| Crystal | Symmetry | System | Method | Lowest Γ-point phonon frequency excluding acoustic modes (imaginary reported as negative) [cm^-1] |
|---|---|---|---|---|
| Ta2O5 (ditantalum pentoxide) | Pmmn, no. 59 | (001) in-plane biaxial strain of +2.25%, no out-of-plane cell relaxation | GGA-PBEsol | -69.43 |